First-principles data

| Formula | Symmetry | Case | Functional | Remark | Result |
|---|---|---|---|---|---|
| amorphous InGaZnO$_{4}$ capped with amorphous SiO$_{2}$ (model no. 2) | - | Si atom (bonded to 4 O at 1.60 to 1.64 Å; 3.4 Å from the defect's centre; 1.2 Å into the amorphous SiO2 from the interface) at an O vacancy (charge 0; 2.9 Å into the amorphous SiO2 from the interface) in a stack | r2SCAN ΔSCF on HSE06 geometries | atoms' shifts narrowly missed their lab check; one small model of the interface; includes a wider rearrangement of the stack; atoms move off their sites; the carrier is trapped on other atoms nearby; the frozen core made Si's shifts 12% too large in test molecules | defect-induced shift in the Si 2p binding energy of the same atom -0.61 eV |
| In at the Σ5 (001) twist grain boundary in fcc Rh | - | substituting on the most compressed Rh site, one solute atom per 0.72 nm² | DFT (r2SCAN) | this method missed its lab check | segregation energy ΔE$_{seg}$ from a bulk Rh substitutional site (negative if bound) 0.12 eV |
| solid Fe(C17H31Si)2 (C17H31Si has SMILES CC(C)[Si]([C-]1C=CC(C)(C)C=C1)(C(C)C)C(C)C) | - | molecular crystal, SG P$\bar{1}$, 2 f.u./primitive cell | rev-vdW-DF2 | - | average iron–carbon bond length 2.079 Å; shortest intermolecular carbon–hydrogen contact distance 2.74 Å; closest intermolecular H···H contact 2.20 Å; closest intermolecular C···C contact 3.48 Å |
| rhombohedral LaAlO3 | R-3c | Mg on Al's site next to a vacancy of O, charge -1, atom: Mg with 5 O at 1.98 to 2.01 Å, part of the defect | DFT (r2SCAN) | the vacancy's electrons may be shared out unevenly | ground-state partial charge on magnesium from Bader analysis 1.63 e |